Computed values

1. TiN(100) (clean surface), reaction SiH3(NSi2H6) → SiH3* + NSi2H6*, 1.16 nm² slab cell, gas phase at 10 Pa: transition-state theory on rev-vdW-DF2//r2SCAN+rVV10 (remark: this method missed its lab check on sticking probabilities; from a constrained structure, not a true saddle; with estimated vibrations) log10 k_fwd (k_fwd in s⁻¹, adsorbed reactant) at 250 °C 12.2
2. non-crystalline SiO₂ with 4.1 surface OH groups per square nanometer, reaction CoCp(CO)2 → Co(C5H5)(CO)* + CO (CoCp(CO)2 = dicarbonyl(cyclopentadienyl)cobalt) at a full inhibitor layer of bis(dimethylamino)dimethylsilane (bound by SiMe2(NMe2)2 + H* → SiC4H12N* + C2H7N; 2.1 per nm²), less one molecule per cell,, cell footprint 1.45 nm²: optB88-vdW//r2SCAN+rVV10 (remark: not checked against measurements; one patch of a glass that a learned potential made; the reference layer relaxed to a lower form; the slab has a lower form) transition-state energy relative to the separated reactants 1.24 eV, activation barrier relative to the adsorbed state 2.12 eV, shift of the transition-state energy by the inhibitor, inhibited less uninhibited surface, each at its best site 0.07 eV, reaction energy with the products still adsorbed, referenced to the separated reactants 1.20 eV, reaction energy from the separated reactants to the separated products 1.48 eV
3. bare Ru(0001) surface, reaction TiBr4 → TiBr3* + Br* at a full inhibitor layer of (dimethylamino)trimethylsilane (bound by SiMe3(NMe2) → SiC5H14N* + ½ H2; 1.9 per nm²), 1.57 nm² slab cell, gas phase at 10 Pa: transition-state theory on rev-vdW-DF2//r2SCAN+rVV10 (remark: not checked against measurements; from a constrained structure, not a true saddle; the adsorbed precursor is ionized, so this holds only at about one per cell; the inhibitors move aside, over an unknown barrier; the product can fall back, so it assumes a further step that takes 1 s; the top may be a constrained point on the way into the layer; with estimated vibrations) common logarithm of the net per-site reaction rate in s⁻¹ at 250 °C, competition from other reactions ignored 1.3, common logarithm of the net per-site reaction rate in s⁻¹ at 400 °C, competition from other reactions ignored 1.0, common logarithm of the net per-site reaction rate in s⁻¹ at 550 °C, competition from other reactions ignored 0.1
4. non-crystalline HfO₂ with 6.7 surface OH groups per square nanometer, reaction HfCl4 → HfCl3* + Cl* at a full inhibitor layer of butanoic acid (bound by nPrCOOH + OH* → C4H7O2* + H2O; 5.0 per nm²), 1.19 nm² slab cell, gas phase at 10 Pa: transition-state theory on optB88-vdW//r2SCAN+rVV10 (remark: not checked against measurements; from a constrained structure, not a true saddle; in the adsorbed product the ligand only bridges to the surface; one patch of a glass that a learned potential made; other bonds change too; the inhibitors move aside, over an unknown barrier; the product can fall back, so it assumes a further step that takes 1 s; the top may be a constrained point on the way into the layer; the top of the way in, as none of the reaction's own was located; with estimated vibrations) common logarithm of the net per-site reaction rate in s⁻¹ at 150 °C, competition from other reactions ignored -12.6, common logarithm of the net per-site reaction rate in s⁻¹ at 250 °C, competition from other reactions ignored -10.5, common logarithm of the net per-site reaction rate in s⁻¹ at 350 °C, competition from other reactions ignored -10.2
5. bare W(110) surface, reaction [C8H18O3P]H* + MoCl5 → [C8H18O3P]MoCl4* + HCl at a full inhibitor layer of octylphosphonic acid (bound by OctPO3H2 → PC8H18O3* + ½ H2; 5.4 per nm²), 1.48 nm² slab cell, gas phase at 10 Pa: transition-state theory on optB88-vdW//r2SCAN+rVV10 (remark: not checked against measurements; each molecule is taken to wait as the bound ion; from a constrained structure, not a true saddle; the adsorbed precursor is ionized, so this holds only at about one per cell; the final products' energy is unknown; with estimated vibrations) common logarithm of the net per-site reaction rate in s⁻¹ at 250 °C, competition from other reactions ignored -23.3, common logarithm of the net per-site reaction rate in s⁻¹ at 400 °C, competition from other reactions ignored -16.5, common logarithm of the net per-site reaction rate in s⁻¹ at 550 °C, competition from other reactions ignored -13.7
6. bare Cu(111) surface, reaction Ru(EtCp)2 → Ru(EtCp)* + EtCp* (Ru(EtCp)2 = bis(ethylcyclopentadienyl)ruthenium) at a full inhibitor layer of butylsilane (bound by SiH3(nBu) → SiC4H11* + ½ H2; 6.1 per nm²), cell footprint 1.48 nm²: optB88-vdW//r2SCAN+rVV10 (remark: not checked against measurements; a surface atom is drawn up, over an unknown barrier; from a constrained structure, not a true saddle; its electronic state is in doubt) transition-state energy relative to the separated reactants 4.39 eV, activation barrier relative to the adsorbed state 5.08 eV
7. amorphous Si3N4 with 4.3 NH2 and 4.3 NH per nm², carrying the product of RuCpEt(CO)2 → RuC9H10O2* (with new covalent bonds), H2 adsorbed, 1.16 nm² slab cell, gas phase at 10 Pa: transition-state theory on optB88-vdW//r2SCAN+rVV10 (remark: not checked against measurements; one patch of a glass that a learned potential made; the reference surface relaxed to a lower form; the slab has a lower form) log10 θ_mol,eq (fractional, non-reactive) at 250 °C -7.5
8. wurtzite CoO(0001) with 5.7 bridging OH per nm² (a model of cobalt's native oxide), reaction MoO2Cl2 → MoO2Cl* + Cl* at a full inhibitor layer of 3-hexyne (bound by hexyne + H* → C6H11*; 2.8 per nm²), less one molecule per cell,, 1.40 nm² cell, gas at 10 Pa: transition-state theory on optB88-vdW//r2SCAN+rVV10 (remark: not checked against measurements; a lower path may exist; a surface atom is drawn up, over an unknown barrier; from a constrained structure, not a true saddle; the rate leaves out the wait in a deeper state, so may be far too fast; the reference layer relaxed to a lower form; the top may be a constrained point on the way into the layer; this method nearly closes the oxide's gap; with estimated vibrations) common logarithm of the net per-site reaction rate in s⁻¹ at 250 °C, competition from other reactions ignored -5.6, common logarithm of the net per-site reaction rate in s⁻¹ at 400 °C, competition from other reactions ignored -1.4, common logarithm of the net per-site reaction rate in s⁻¹ at 550 °C, competition from other reactions ignored -1.1
9. a-Al₂O₃ with 7.2 F/nm², reaction Mo(PhEt)2 → Mo(PhEt)* + PhEt (Mo(PhEt)2 = bis(ethylbenzene)molybdenum), 2.22 nm² slab cell, gas phase at 10 Pa: transition-state theory on rev-vdW-DF2//r2SCAN+rVV10 (remark: this method missed its lab check on sticking probabilities; a higher saddle may lie on the way; a lower path may exist; a structure isn't fully relaxed; one patch of a glass that a learned potential made; the saddle covers only part of the step; the slab has a lower form) common logarithm of the net per-site reaction rate in s⁻¹ at 150 °C, competition from other reactions ignored -14.9, common logarithm of the net per-site reaction rate in s⁻¹ at 250 °C, competition from other reactions ignored -12.1, common logarithm of the net per-site reaction rate in s⁻¹ at 350 °C, competition from other reactions ignored -10.3, common logarithm of the net per-site reaction rate in s⁻¹ at 450 °C, competition from other reactions ignored -8.9
10. native oxide of molybdenum, modeled as amorphous MoO₃ with 4.1 OH per nm², H2O adsorbed on a full inhibitor layer of butylphosphonic acid (bound by BuPO3H2 + OH* → PC4H10O3* + H2O; 3.4 per nm²), 1.46 nm² slab cell, gas phase at 10 Pa: transition-state theory on r2SCAN+rVV10 (remark: this method missed its lab check on layers' densities and losses; one patch of a glass that a learned potential made) log10 θ_mol,eq (fractional, non-reactive) at 250 °C -7.3
11. bare cubic TaN(100), distorted, full inhibitor layer of trimethoxy(propyl)silane (bound by Si(nPr)(OMe)3 → SiC6H15O3* + ½ H2), 1.54 nm² cell, 1.3 molecules per nm²: r2SCAN+rVV10 (remark: its electronic state is in doubt) largest pinhole diameter after desorption of the least strongly bound molecule 7.3 angstrom, van der Waals surface coverage 0.72, maximum opening diameter 3.8 angstrom, average adsorbate height above the surface (to the top atom of each molecule) 4.1 angstrom